{"formula": "(11-20)-oriented CrNaSe2 surface", "sg": "No. 166", "case": "3.7 Å thick film", "xc": "DFT-PBEsol", "mean distance to the nearest neighbour [Å]": 2.519, "distance between the film's outermost nuclei [Å]": 2.164, "shortest distance between two atoms [Å]": 2.391}
{"formula": "(001)-oriented MnP-type MoAs surface", "case": "12.8 Å thick film", "xc": "DFT-PBEsol", "mean distance to the nearest neighbour [Å]": 2.521, "distance between the film's outermost nuclei [Å]": 11.88, "shortest distance between two atoms [Å]": 2.510}
{"formula": "Ni2GeSi", "sg": "P21/m", "case": "(010) surface, 5.1 Å film", "xc": "DFT-PBE", "mean distance to the nearest neighbour [Å]": 2.279, "distance between the film's outermost nuclei [Å]": 3.438, "shortest distance between two atoms [Å]": 2.248}
{"formula": "(11-20)-oriented InAlO3 surface", "sg": "No. 161", "case": "10.4 Å thick film", "xc": "DFT-PBE", "mean distance to the nearest neighbour [Å]": 1.924, "distance between the film's outermost nuclei [Å]": 9.673, "shortest distance between two atoms [Å]": 1.809}
{"formula": "(010)-oriented MoWTa surface", "sg": "No. 38", "case": "9.0 Å thick film", "xc": "DFT-r2SCAN", "mean distance to the nearest neighbour [Å]": 2.715, "distance between the film's outermost nuclei [Å]": 6.766, "shortest distance between two atoms [Å]": 2.679}
{"formula": "Sb2Se3", "sg": "No. 62", "case": "sheet, 2-layer stack", "xc": "PBE+D3(BJ)", "mean distance to the nearest neighbour [Å]": 2.677, "height between the outermost atoms [Å]": 11.23, "mean spacing of the layers [Å]": 5.963}
{"formula": "(110)-oriented cubic K3Sb surface", "case": "17.4 Å thick film", "xc": "DFT (LDA)", "mean distance to the nearest neighbour [Å]": 3.434, "distance between the film's outermost nuclei [Å]": 15.54}
{"formula": "(11-20)-oriented B2PSb surface", "sg": "No. 156", "case": "6.9 Å thick film", "xc": "DFT-PBE", "mean distance to the nearest neighbour [Å]": 1.991, "distance between the film's outermost nuclei [Å]": 5.985, "shortest distance between two atoms [Å]": 1.862}
{"formula": "HfTe2", "sg": "P-3m1", "case": "sheet, 1 layer", "xc": "PBE+D3(BJ)", "mean distance to the nearest neighbour [Å]": 2.879, "height between the outermost atoms [Å]": 3.591, "lattice constant a [Å]": 3.898}
{"formula": "WVO4", "sg": "Cmmm", "case": "(010) surface, 10.1 Å film", "xc": "DFT (LDA)", "mean distance to the nearest neighbour [Å]": 1.892, "distance between the film's outermost nuclei [Å]": 9.644, "shortest distance between two atoms [Å]": 1.765}
{"formula": "(11-20)-oriented GaInPSb surface", "sg": "No. 160", "case": "6.4 Å thick film", "xc": "DFT-PBE", "mean distance to the nearest neighbour [Å]": 2.537, "distance between the film's outermost nuclei [Å]": 5.243, "shortest distance between two atoms [Å]": 2.402}
{"formula": "(100)-oriented orthorhombic WP surface", "case": "11.4 Å thick film", "xc": "DFT (LDA)", "mean distance to the nearest neighbour [Å]": 2.431, "distance between the film's outermost nuclei [Å]": 10.20, "shortest distance between two atoms [Å]": 2.399}
{"formula": "(11-20)-oriented Hg surface", "sg": "No. 191", "case": "8.4 Å thick film", "xc": "DFT-PBE", "mean distance to the nearest neighbour [Å]": 3.312, "distance between the film's outermost nuclei [Å]": 6.063, "shortest distance between two atoms [Å]": 3.312}
{"formula": "(010)-oriented ZnMgO2 surface", "sg": "No. 26", "case": "11.2 Å thick film", "xc": "DFT-PBEsol", "mean distance to the nearest neighbour [Å]": 1.931, "distance between the film's outermost nuclei [Å]": 9.339, "shortest distance between two atoms [Å]": 1.888}
{"formula": "CuAu", "case": "(110) film, approx. thickness 10 Å, Ni instead of the outermost Au", "xc": "DFT-PBEsol", "mean distance to the nearest neighbour [Å]": 2.518, "distance from a replaced site to the nearest atom of the rest of the film [Å]": 2.421}
{"formula": "(11-20)-oriented AlGa2As3 surface", "sg": "No. 156", "case": "6.0 Å thick film", "xc": "DFT-r2SCAN", "mean distance to the nearest neighbour [Å]": 2.439, "distance between the film's outermost nuclei [Å]": 4.476, "shortest distance between two atoms [Å]": 2.423}